Simulation summary

r²SCAN predicts that Se substituting for Cu at the Σ5 (310)[001] symmetric tilt grain boundary in fcc Cu (one Se atom per 0.20 nm² of boundary, pulled along its normal at 0 K with the lateral lattice held, 40-site bicrystal 3.6 Å across at its narrowest with boundaries 12 Å apart, strain counted from the clean bicrystal's length) has a distance between the Cu-Cu neighbours that the load stretches most (at 0% strain) of 2.80 Å and a radius of the largest void, to the nearest nucleus (at 0% strain) of 2.1 Å.